DFT results

(Bi, Sc) co-substituted perovskite SrTiO3 (2 Bi on Sr sites and 2 Sc on Ti sites per 8 formula units), disorder modeled by one SQS, zero external stress, Cc space group, a ≤ b ≤ c in pseudocubic notation by PBEsol on r²SCAN+rVV10 geometries (remark: this method missed its lab check) -> ion-clamped dielectric constant in the a direction 5.91, high-frequency dielectric constant along b 5.73, ε^∞_cc 5.73
reaction MoH2Cp2* → MoHCp2* + H* on Mo(110) precovered with 4.6 H per nm², cell cross-section 1.75 nm^2 by rev-vdW-DF2 (remark: this method missed its lab check on clean surfaces' barriers) -> transition-state energy relative to that on the clean surface, both referenced to the gas phase 0.12 eV
non-crystalline In-Zn oxide of metal composition In:Zn = 1:5, In atom (bonded to 5 O at 2.06 to 2.21 Å), undefected host, quenched structure no. 6 by LAK on r²SCAN geometries (remark: such values missed their lab check, which had only other elements; a learned potential made the glass; the sign means little, as η is near 1) -> ¹¹⁵In quadrupolar coupling constant C_Q 172 MHz
S atom replacing the N of an N dangling bond backed by two Si, near the Si3N4 interface on polar GaN faces, a-Si3N4/GaN(0001) Ga-face, interface 1, 2.7 Å into the a-Si3N4 by HSE06 (remark: one site in one model; a metastable level; this method missed its lab check) -> defect transition level (+2/+1) above EV of GaN 1.49 eV
amorphous In-Ga-Zn oxide (In:Ga:Zn = 2:3:1), O atom (bonded to 2 In and 2 Zn at 1.90 to 2.23 Å), defect-free, quenched sample 6 by r²SCAN with semicore states (remark: such values missed their lab check; a learned potential made the glass) -> ¹⁷O quadrupole coupling C_Q (eQV_zz/h) -1.75 MHz
Ni at the Mo(110)/TaN(0001) coincidence interface with Ta-terminated WC-type TaN, area per solute 1.05 nm², supercell with 15:14 surface cells, rotation angle 0.4°, in-plane strains in TaN of 1.4% and -0.7% by PBEsol (remark: not checked against measurements; an idealized interface, with no sites tried inside the TaN) -> ΔE_seg for the most stable segregation site, bulk Mo substitutional reference (negative = attractive) -0.48 eV
near-interface Si vacancy, SiO2 on relaxed (001) Si0.25Ge0.75, 1.0 Å into the Si0.25Ge0.75 from interface 1, at a site bonded to 1 Ge + 1 O + 2 Si by r2SCAN (remark: one site in one model; a nearby site is lower; a lower state of another sort isn't counted; includes a wider rearrangement of the stack; its rebonding leaves an atom further out short of a bond; the same calculation in HSE06 missed its lab check) -> defect transition level (0/-1) above EV of Si0.25Ge0.75 0.03 eV
zincblende AsGa, defect pair of Sn at the Ga position and a Ga vacancy defect, charge -1, spin 1/2, about C1 symmetry, nucleus: As with 4 Ga at 2.45 to 2.48 Å, 4.09 Å from the atom with the most spin by HSE06 (remark: probably depends on the cell's size; sensitive to the k-mesh; the isotropic part lacks core polarization; in a test radical the isotropic part was over 25% off the all-electron value) -> isotropic hyperfine coupling to arsenic-75 17.8 MHz, ⁷⁵As anisotropic hyperfine constant b (A∥ = a + 2b) 18.3 MHz
Co (space group Fm-3m), free-standing 4 nm thick (111) film, thickness of 20 atomic planes by r²SCAN on rescaled PBEsol geometries (remark: not checked against measurements) -> energy per atom relative to the bulk crystal at 0 K 0.080 eV atom⁻¹, energy relative to bulk, normalised to the nominal surface area (T = 0 K) 2.39 J m-2
hydroxylated monoclinic ZrO2(-111) with 2.3 terminal OH, 2.3 bridging OH and 2.3 H2O per nm², reaction O-H* + SiH2(NEt2)2 → O-SiH2(NEt2)* + HNEt2 (first ligand exchange), periodic surface cell, 1.33 nm² by r²SCAN+rVV10 (remark: the saddle covers only part of the step) -> Bader charge on the reacting Si atom in the transition state 3.01 e, Bader charge on the reacting N atom in the transition state -1.10 e
alpha-quartz SiO2 (space group P3221), vacancy of Si next to interstitial H, net spin 2 μB at charge +1 and 1 μB at charge 0 by r2SCAN (remark: one vibration describes it poorly; from an extrapolated curve; such barriers missed their lab check, and real ones can be far lower) -> ΔEb for electron capture, q = +1 (classical, from potential energy curves along the configuration coordinate) 0.69 eV, Marcus barrier for conduction-band electron capture by the +1 charge state 0.30 eV, Eb,p (classical, CC diagram, q = 0 before capture) 0.22 eV, nonradiative hole capture barrier in the Marcus approximation, charge state 0 before capture 0.23 eV
non-crystalline In-Zn oxide of metal composition In:Zn = 2:1, Zn atom (bonded to 4 O; 3.83 Å from the defect) at interstitial H (charge -1; as H on metal; nearest metals In at 2.0 Å, In at 2.1 Å, In at 2.8 Å, In at 3.0 Å and Zn at 3.0 Å) by LAK on r²SCAN geometries (remark: such values missed their lab check; a learned potential made the glass; usually not the lowest form at this charge; includes a lasting rearrangement of the glass) -> ⁶⁷Zn NQCC (C_Q) 23.9 MHz